First-principles data

(2×1) phase of H-covered Si(001), reaction SiCl2(g) + H* → SiHCl2* (insertion in a surface bond) at a surface Ge atom next to Ge, 2.36 nm² cell by rev-vdW-DF2//r²SCAN+rVV10 (remark: not checked against measurements) -> E_a from the adsorbed state 0.64 eV, ΔE‡ measured from the infinitely separated reactants 0.06 eV, energy barrier of the reverse step 1.94 eV, overall barrier height, largest energy difference between any state and a later, higher one 0.64 eV
H-terminated Si(001)-(2×1) stepped surface whose SB step edges are not rebonded, reaction SiHCl(g) + H* → SiH2Cl* (insertion in a surface bond) at a surface Si atom at a step's edge, 4.73 nm² cell by ωB97M-V//r²SCAN+rVV10 with a CCSD(T) cluster correction (remark: not checked against measurements) -> E_a from the adsorbed state 0.23 eV, ΔE‡ measured from the infinitely separated reactants -0.37 eV, energy barrier of the reverse step 1.89 eV
clean TiO2 anatase (101), reaction MoO2Cl* → MoO2* + Cl* (further dissociation; following MoO2Cl2 → MoO2Cl* + Cl*; the grafted Mo is bonded to two O of the surface), 1.16 nm² cell by r²SCAN+rVV10 (remark: not checked against measurements) -> activation barrier 0.93 eV, energy barrier of the reverse step 0.93 eV
fluorine-functionalized amorphous Al2O3 at a coverage of 7.2 F/nm², reaction HfCl4 → HfCl3* + Cl*, 1.11 nm² cell by r²SCAN+rVV10 (remark: this method missed its lab check on barriers; an unconfirmed saddle; includes a rearrangement of the surface; one patch of a glass that a learned potential made; the slab has a lower form) -> activation barrier relative to the adsorbed state 0.18 eV
α-quartz SiO2(0001) with 9.7 geminal silanols per nm², etch step (*O)2SiF2 + COF2(g) → (*O)SiF3 + *OCOF (COF2 breaking the Si-O back bond), 1.44 nm² cell by HSE06-D3(BJ)//r²SCAN+rVV10 with a CCSD(T) cluster correction (remark: r2SCAN+rVV10 missed its lab check on barriers) -> E_a (from the adsorbed state) 2.92 eV, transition-state energy minus the sum of the isolated reactant energies 2.56 eV, E_a (reverse) 1.79 eV, ΔE‡_overall (maximum of E_j − E_i with state j after state i) 2.92 eV
bare TiN(100), reaction [C5H4N]* + Ru(EtCp)2 → EtCp* + [C5H4N]Ru(EtCp)* (Ru(EtCp)2 = bis(ethylcyclopentadienyl)ruthenium) at a full inhibitor layer of pyridine (bound by pyridine → C5H4N* + ½ H2; 4.5 per nm²), less one molecule per cell,, 1.78 nm² cell by rev-vdW-DF2//r²SCAN+rVV10 (remark: not checked against measurements; a structure isn't fully relaxed; from a constrained structure, not a true saddle; its electronic state is in doubt) -> activation barrier relative to the adsorbed state 6.17 eV
amorphous HfO2 with 6.7 OH per nm², reaction C6H6N* + H2 → aniline + H* at a full inhibitor layer of aniline (bound by aniline + OH* → C6H6N* + H2O; 4.2 per nm²), 1.19 nm² cell by optB88-vdW//r²SCAN+rVV10 (remark: r2SCAN+rVV10 missed its lab check on layers' densities and losses; a lower path may exist; one patch of a glass that a learned potential made) -> activation barrier relative to the adsorbed state 1.08 eV, transition-state level, with the zero of energy at the separated reactants 1.02 eV
a-Si3N4 with 4.3 F/nm² and 4.3 NH/nm², reaction RuO4 → RuO3* + O* (with further changes of bonds, opening one of the surface's Si-N bonds), 1.16 nm² cell by rev-vdW-DF2//r²SCAN+rVV10 (remark: r2SCAN+rVV10 missed its lab check on barriers; a higher saddle may lie on the way; an unconfirmed saddle; its edge-sharing tetrahedra may be unusually reactive; one patch of a glass that a learned potential made; the slab has a lower form) -> activation barrier relative to the adsorbed state 0.94 eV, transition-state level, with the zero of energy at the separated reactants 0.47 eV
otherwise H-terminated 4H-SiC(000-1) with bilayer steps, reaction SiHCl3(g) → SiCl3* + H* (dissociative adsorption) at two neighbouring atoms of a step's edge (bare Si and bare Si), 2.62 nm² cell by ωB97M-V//r²SCAN+rVV10 (remark: r2SCAN+rVV10 missed its lab check on barriers; a barrierless path may exist; a spin crossing wasn't calculated; a structure isn't fully relaxed; its electronic state is in doubt) -> E_a from the adsorbed state 0.14 eV, ΔE‡ measured from the infinitely separated reactants -0.32 eV, energy barrier of the reverse step 3.22 eV, overall barrier height, largest energy difference between any state and a later, higher one 0.14 eV
amorphous Ta2O5 with 4.7 OH per nm², reaction Mo(cht)(CO)3 → Mo(cht)(CO)2* + CO (Mo(cht)(CO)3 = tricarbonyl(cycloheptatriene)molybdenum), 1.27 nm² cell by rev-vdW-DF2//r²SCAN+rVV10 (remark: r2SCAN+rVV10 missed its lab check on barriers; one patch of a glass that a learned potential made; other bonds change too; the slab has a lower form) -> activation barrier relative to the adsorbed state 1.66 eV, transition-state level, with the zero of energy at the separated reactants 0.44 eV
a-Al2SiO5, reaction Si-O + H2O → Si-OH + H-O of one molecule with one Si-O bond, at one 1.61 Å bond picked as typical, with the attacked Si bonded to 4 O, and the leaving O to 2 Si at an angle of 144° to the bond by r²SCAN+rVV10 (remark: barely checked against measurements; a learned potential made the glass; other bonds change too; probably about 0.2 eV too low, to judge by coupled cluster on molecules; the search is unsure in glasses with a metal; the highest of 2 saddles; includes the molecule's move from another atom, where it may react more easily; a higher saddle may lie on the way) -> activation barrier ΔE‡ referenced to the molecule's most stable precursor state at the bond 2.64 eV
α phase of the clean GaAs(001)-c(4×4) surface, reaction PH3(g) → PH2* + H* (dissociative adsorption; PH2 goes to the Ga atom and H to the As atom) at the two atoms of one dimer (bare Ga and bare As), the dimer is the middle one of its block, 1.28 nm² cell by r²SCAN+rVV10 (remark: this method missed its lab check on barriers) -> E_a from the adsorbed state 1.35 eV, ΔE‡ measured from the infinitely separated reactants 0.55 eV, energy barrier of the reverse step 1.02 eV
W (110), bare, reaction Mo(C6H6)2 → C12H11Mo* + H* (by C-H scission) at a full inhibitor layer of butanethiol (bound by BuSH → C4H9* + S* + ½ H2; 2.7 per nm²), 1.48 nm² cell by r²SCAN+rVV10 (remark: not checked against measurements; from a constrained structure, not a true saddle; the inhibitors move aside, over an unknown barrier; the top may be a constrained point on the way into the layer; the true top may be higher) -> activation barrier relative to the adsorbed state 2.26 eV
H-covered AlN(0001) surface, reaction GaH(g) + H* → GaH2* (insertion in a surface bond) at a surface Al atom, H on three top atoms in four, 1.00 nm² cell by ωB97M-V//r²SCAN+rVV10 (remark: not checked against measurements) -> E_a from the adsorbed state 1.46 eV, ΔE‡ measured from the infinitely separated reactants -1.15 eV, energy barrier of the reverse step 1.45 eV
Cu2O(100) slab with 5.6 bridge-bonded OH per nm² (native Cu oxide model), reaction O-H* + MoO2Br2 → O-MoO2Br* + HBr, 1.43 nm² cell by rev-vdW-DF2//r²SCAN+rVV10 (remark: r2SCAN+rVV10 missed its lab check on barriers; an electron probably moves on adsorption; its electronic state is in doubt; the path was followed in a higher electronic state) -> activation barrier relative to the adsorbed state 0.62 eV
H:Ge(001)-2×1 with one As atom paired with the first atom in its dimer, reaction H* + H* → H2(g) (recombinative desorption) at neighbouring atoms of two dimers in one row (Ge-H and Ge-H), no H on As, 2.56 nm² cell by HSE06-D3(BJ)//r²SCAN+rVV10 (remark: r2SCAN+rVV10 missed its lab check on barriers) -> activation barrier 1.71 eV, reverse barrier height with respect to the products in their adsorbed state 0.25 eV
H-passivated Si0.75Ge0.25(001)-2×1, except at the reaction site, pseudomorphic to Si with −1.0% in-plane strain, reaction B2H6(g) → BH3* + BH3(g) (dissociative adsorption) at the two atoms of one dimer (bare Ge and bare Ge), 2.36 nm² cell by rev-vdW-DF2//r²SCAN+rVV10 (remark: r2SCAN+rVV10 missed its lab check on barriers; one random arrangement of the alloy; the products lie above the transition state; the saddle covers only part of the step) -> E_a from the adsorbed state 0.49 eV, ΔE‡ measured from the infinitely separated reactants 0.21 eV, overall kinetic barrier for reaction and desorption (largest cumulative climb between any state and a later one) 0.98 eV
(2×2) oxygen-covered Ru(0001) surface at 1/4 monolayer coverage in hcp sites, reaction HfCl4 → HfCl3* + Cl* (dissociative adsorption), 1.01 nm² cell by r²SCAN+rVV10 (remark: this method missed its lab check on barriers) -> E_a from the adsorbed state 0.36 eV, ΔE‡ measured from the infinitely separated reactants -2.45 eV, energy barrier of the reverse step 0.23 eV
OH-terminated disordered RuO2 layer on Ru(0001) at 3.8 OH/nm², modelling native ruthenium oxide, reaction AcOH → OAc* + H* (by O-H scission; AcOH = acetic acid), 1.57 nm² cell by optB88-vdW//r²SCAN+rVV10 (remark: r2SCAN+rVV10 missed its lab check on barriers; a lower path may exist; its electronic state is in doubt; one patch of a glass that a learned potential made; the saddle may be that of another motion) -> activation barrier relative to the adsorbed state 0.50 eV, transition-state level, with the zero of energy at the separated reactants -0.86 eV
amorphous HfF4, ligand transfer F* + SiCl2(CH3)2 → Cl* + SiFCl(CH3)2, which hands Cl to a top Hf atom (originally bonded to 6 F), 1.39 nm² cell by r²SCAN+rVV10 (remark: this method missed its lab check on barriers; one site of one small amorphous model) -> E_a from the adsorbed state 0.64 eV, relative energy of the transition state, with the separated reactants as zero -0.14 eV, energy barrier of the back reaction from the adsorbed products 0.90 eV, overall barrier height with desorption, max(E_j − E_i) for state j after state i 0.75 eV
monoclinic ZrO2(-111), hydroxylated (4.5 bridging OH per nm²), reaction Hf(OtBu)4 → Hf(OtBu)3* + OtBu* (Hf(OtBu)4 = tetrakis(tert-butoxo)hafnium), 1.33 nm² cell by HSE06-D3(BJ)//r²SCAN+rVV10 (remark: r2SCAN+rVV10 missed its lab check on barriers; a lower path may exist; crowded by its periodic images; includes a rearrangement of the surface; the saddle may be that of another motion) -> activation barrier relative to the adsorbed state 1.08 eV
H-terminated Ge(001)-(2×1) except at the reaction site, reaction GeH3* + H* → GeH2* + H2(g) (elimination from an adsorbed fragment; the group's H leaves with the other site's H) at the two atoms of one dimer (Ge-GeH3 and Ge-H), 2.56 nm² cell by RPBE//r²SCAN+rVV10 (remark: not checked against measurements; a lower path may exist; may be too high, as the path was followed without spin) -> activation barrier 1.73 eV
β-ZrF4 (100) surface, ligand transfer F* + TiCl4 → Cl* + TiFCl3, which hands Cl to a top Zr atom (originally bonded to 6 F), 1.54 nm² cell by rev-vdW-DF2//r²SCAN+rVV10 (remark: r2SCAN+rVV10 missed its lab check on barriers; a higher saddle may lie on the way; a lower path may exist; the saddle may be that of another motion) -> E_a from the adsorbed state 0.37 eV, relative energy of the transition state, with the separated reactants as zero -0.17 eV, energy barrier of the back reaction from the adsorbed products 0.06 eV, overall barrier height with desorption, max(E_j − E_i) for state j after state i 0.61 eV
hydroxylated bixbyite In2O3(111) surface with a bridging OH density of 3.4 nm⁻², reaction O-H* + InMe3 → O-InMe2* + CH4 (first ligand exchange), 1.78 nm² cell by ωB97M-V//r²SCAN+rVV10 (remark: r2SCAN+rVV10 missed its lab check on barriers) -> E_a from the adsorbed state 1.05 eV, ΔE‡ measured from the infinitely separated reactants -0.51 eV, reverse activation barrier with an intermediate as starting state 1.50 eV, overall kinetic barrier for reaction and desorption (largest cumulative climb between any state and a later one) 1.05 eV
(01-12) surface of α-AlF3 at its hexacoordinate site, ligand transfer F* + SiCl3(CH3) → Cl* + SiFCl2(CH3), which hands Cl to a top Al atom (originally bonded to 6 F), 1.92 nm² cell by ωB97M-V//r²SCAN+rVV10 (remark: r2SCAN+rVV10 missed its lab check on barriers; a higher saddle may lie on the way; the barrier may be largely the molecule's release from another site; the saddle may be that of another motion) -> E_a from the adsorbed state 0.63 eV, relative energy of the transition state, with the separated reactants as zero -0.21 eV, energy barrier of the back reaction from the adsorbed products 1.26 eV, overall barrier height with desorption, max(E_j − E_i) for state j after state i 1.28 eV
fluorinated (10-10)-oriented wurtzite ZnO, fluorine areal density 11.9×10¹⁴ cm⁻², ligand transfer F* + SiBr4 → Br* + SiFBr3, which hands Br to a top Zn atom (originally bonded to 4 F and 1 O), 1.34 nm² cell by RPBE//r²SCAN+rVV10 (remark: r2SCAN+rVV10 missed its lab check on barriers; the surface is metastable, as it has a lower form) -> E_a from the adsorbed state 0.82 eV, relative energy of the transition state, with the separated reactants as zero 1.28 eV, energy barrier of the back reaction from the adsorbed products 1.83 eV, overall barrier height with desorption, max(E_j − E_i) for state j after state i 1.28 eV